First-principles data

Compound, Symmetry, Case, Theory, Remark, Result, lab value
TaAu₃Ni, C2/c, -, PBEsol, -, V/N 16 Å^3/atom, -
Y7Ni2TeSe, Imm2, -0.5% uniaxial strain along [001], HSE06, -, total energy per atom referenced to zero strain 0.122 meV per atom; tension-positive uniaxial stress -0.347 GPa, -
ZnTaNi₂, P4/mmm, -, r2SCAN, -, mean density of states in a window of roughly ±0.2 eV centred on EF 0.580 states/eV per atom; mean Fermi speed 4.315 10⁵ m/s; isotropic shear modulus μ (Hill approximation) 72.99 GPa; polycrystalline Young's modulus (Hill) 194.3 GPa; second-order elastic constant C11 265.2 GPa; second-order elastic constant C12 154.0 GPa, -
SnO, I4/m, "(100) biaxial strain, ε = -2.4%", r2SCAN+rVV10, -, directionally averaged hole effective mass (harmonic mean) 0.801 m_0; total energy per atom referenced to zero strain 4.426 meV per atom; avg. in-plane stress (+ = tension) -1.302 GPa, -
HfFe₂Pd₉, P4/mmm, "(110) biaxial strain, ε = +1%", PBEsol, -, V/N 15 Å^3/atom, -
Ba₄CuNiF₁₂, C2/m, -, SevenNet-l3i5 (machine-learned potential), -, V/N 16 Å^3/atom, -
TaRh₅, Cmmm, "(010) biaxial strain, ε = -0.5%", HSE06, -, mean density of states in a window of roughly ±0.2 eV centred on EF 0.491 states/eV per atom; total energy per atom referenced to zero strain 1.019 meV per atom; avg. in-plane stress (+ = tension) -2.376 GPa, -
CrRu₂Rh₆, C2/m, "(001) biaxial strain, ε = -1.2%", SevenNet-0 (machine-learned potential), -, total energy per atom referenced to zero strain 4.556 meV per atom; avg. in-plane stress (+ = tension) -4.456 GPa, -
VRuFeIn, F4̄3m, lattice parameters set to TaRuFeIn values, LAK, doubtful, net magnetic moment μ 0.5 μB/atom, -
VNbC₂, P6̄m2, under 5 GPa pressure, PBEsol, -, mean density of states in a window of roughly ±0.2 eV centred on EF 0.482 states/eV per atom; mean Fermi speed 4.198 10⁵ m/s, -
Sr₃Al₂O₆, I4/mmm, "(100) biaxial strain, ε = +1.2%", LAK, -, computed E_gap 2.7 eV, unstrained Sr3Al2O6 (Pa-3): band gap = 6.3 eV
SiBiTe₃, R3̄, -, HSE06+D3, -, V/N 34 Å^3/atom, -